- Y₂Fe₃Ge₄ (Cmce, no. 64): r²SCAN average QTAIM charge of Y 1.61 e, average QTAIM charge of Fe 0.06 e, average QTAIM charge of Ge -0.85 e
- CaYMn₂O₆ (Pmc2₁, no. 26): HSE size of the largest magnetic moment inside any manganese atomic sphere 3.11 μ_B
- TlCuZrSe₃ (Cmcm, no. 63): r²SCAN band gap pressure coefficient 1.8 meV/GPa, calculated volumetric deformation potential of the energy gap -0.07 eV, calculated derivative of the smallest direct gap with respect to ln V -0.07 eV, bulk modulus −V(∂P/∂V) 37.9 GPa
- CuZnAl₂ (R-3m, no. 166): r²SCAN interband contribution to ε2 at 3 eV 16, interband contribution to ε2 at 5 eV 4.1
- YZnGa₅ (P4/mmm, no. 123): r²SCAN average QTAIM charge of Y 1.52 e, average QTAIM charge of Zn -0.07 e, average QTAIM charge of Ga -0.29 e
- CaMg2Cu9 (P63/mmc): r²SCAN unscreened Drude plasma frequency ħω_p 5.24 eV, smallest principal Drude plasma energy ħω_p 4.51 eV, lowest plasmon excitation energy 9.03 eV, plasmonic quality factor −ε1/ε2 at 633 nm 1.6, percentage of solar radiation absorbed by an opaque slab 21 %, VLT (10 nm film) 38 %
- PtSiS (Pca21): r2SCAN + spin-orbit coupling VB spin splitting 42 meV, conduction-band spin splitting Δc 80 meV
- AgSe4 (P21/c): r2SCAN+rVV10 VLT (10 nm film) 42 %, hyperbolic bandwidth 0.00 eV, interband ε2 averaged over 800–2500 nm 25